Computed values

r²SCAN+rVV10 run on Sn3HfS6 (R3m, No. 160) finished: shear modulus μ = 12 GPa, E = 32 GPa
r²SCAN+rVV10 run on NbSr2O4 (I4/mmm, No. 139), (001) face finished: workfunction = 2.3 eV
DFT-r2SCAN run on Sn2Mn3S2 (R-3m, No. 166) finished: density = 5.70 g/cm³, decomposition energy ΔEd (compound minus competing phases) = 239 meV atom⁻¹, cohesive energy per atom = 3.58 eV atom⁻¹, total DOS at the Fermi energy = 0.45 per eV per atom
DFT-HSE06 run on Zn3P2O8 (P-1, No. 2) finished: computed direct band gap = 5.48 eV, density = 4.32 g/cm³, decomposition energy ΔEd (compound minus competing phases) = 38 meV atom⁻¹; vs experiment: Zn3P2O8 (monoclinic): density 4 g/cm³ (288 K)
Boltzmann equation in r²SCAN+rVV10 run on SnPbGeTe3 (Cm, No. 8) finished: wave-like tunneling fraction of the lattice thermal conductivity at 300 K from the Boltzmann transport equation with r2SCAN = 18.83 %, r2SCAN Boltzmann-transport lattice thermal conductivity anisotropy (highest/lowest direction) at 300 K = 1.49, 300 K lattice thermal conductivity (LTC) in the lowest-κ direction from r2SCAN Boltzmann transport calculations = 0.74 W m-1 K-1, mean relative spectral width of the phonon modes at 300 K from Boltzmann transport theory at the r²SCAN level = 4.07 %, orientation-averaged phonon thermal conductivity at 300 K from r²SCAN Boltzmann transport calculations = 0.91 W m-1 K-1
r²SCAN, for the best-conducting or the mean polarisation run on Ti4Ge2N7 (P-3m1) finished: ħω_p of the lowest plasmon (most conductive polarisation or polarisation average) = 1.85 eV
DFT-r2SCAN run on Os2CaO6 (P-31m, No. 162) (remark: without LO-TO splitting) finished: maximum zone-center phonon frequency (no LO-TO splitting) = 652 1/cm
r²SCAN+U run on CuPt2AuO6 (Cmmm) (remark: the magnetic order is undecided) finished: largest site-resolved magnetic moment = 0.07 μ_B, saturation magnetic polarisation Js = 0.05 T, absolute value of the spin polarization at EF = 15 %
r²SCAN+rVV10 run on TeS2O8 (C2/c) finished: density = 3.61 g/cm³, cohesive energy per atom = 4.07 eV atom⁻¹
DFT-r2SCAN run on PtIr2 (Pnma, No. 62) finished: TD-DFT reflectivity R at λ = 58.4 nm = 30.3 %, TD-DFT reflectivity R at λ = 30.4 nm = 3.52 %, TDDFT absorption depth at 58.4 nm = 3.4 nm, TDDFT absorption depth at 30.4 nm = 11.2 nm
DFT-r2SCAN run on AlFe5B2 (I4/mcm, No. 140), (102) face finished: surface energy per unit area = 2.3 J/m²
DFT-PBEsol run on Be4Hf3ScGe4 (P-3m1, No. 164), (11-28) face finished: workfunction = 4.3 eV
DFT-r2SCAN run on SnPbZn2Cs4 (Pmmn, No. 59), (301) face finished: surface energy per unit area = 0.3 J/m²
r²SCAN with the coupling to phonons run on Ti4AlN5 (I4/mmm, No. 139), spin-orbit: if heavy finished: electronic heat capacity coefficient calculated with r2SCAN, after any correction for spin-orbit interaction = 17.81 mJ/(mol K²)
DFT-r2SCAN run on NiPb6TlSbSi6O21 (R-3, No. 148) (remark: the magnetic order is undecided) finished: largest site-resolved magnetic moment = 1.63 μ_B, saturation magnetic polarisation Js = 0.04 T, energetic preference for ferromagnetism over the lowest-lying alternative ordering = 0.0 meV per magnetic atom
DFT-r2SCAN run on Al3CdSb4 (I-42m, No. 121) finished: formation energy from the elements = -0.2 eV atom⁻¹
DFT-r2SCAN run on Ge4Si (P41212), carriers: electrons, per-atom: 0.1 finished: r2SCAN superconducting transition temperature at a doping of 0.1 electrons per atom = 7.0 K, anisotropic Tc at a doping of 0.1 electrons per atom (r2SCAN) = 7.2 K, e-ph coupling parameter for 0.1 excess electrons per atom using the r²SCAN functional = 0.82, Allen-Dynes logarithmic average frequency ωln for n-type doping of 0.1 carriers per atom, calculated with r2SCAN = 13.2 meV
rev-vdW-DF2 run on GeSbSe (P-3m1, No. 164) finished: magnetic moment per atom = 0.0 μB per atom
DFT-HSE06 run on RuTiYO6 (C2/m, No. 12) finished: atomic volume = 12 Å3/atom
DFT-r2SCAN run on TaNbC (P3m1) finished: compression modulus = 252 GPa
DFT-r2SCAN run on Rb2TlGaTe4 (I-42m), temperature: 300 finished: κL,c(300 K) from DFT (r2SCAN) + phonon BTE = 1.31 W m-1 K-1
HSE06+D3 run on YSbS3 (Pnma, No. 62) finished: atomic volume = 22 Å3/atom
r²SCAN+rVV10 run on LaBe2N2 (I4/mcm) finished: shear modulus μ = 73 GPa, E = 186 GPa
r²SCAN+rVV10 run on RuO2 (I4/m, No. 87) finished: density = 5.67 g/cm³, decomposition energy ΔEd (compound minus competing phases) = 168 meV atom⁻¹, cohesive energy per atom = 5.20 eV atom⁻¹, total DOS at the Fermi energy = 0.44 per eV per atom; vs experiment: RuO2 (P42/mnm): density 7.05 g/cm³, cohesive energy 5.02 eV per atom (heats of formation)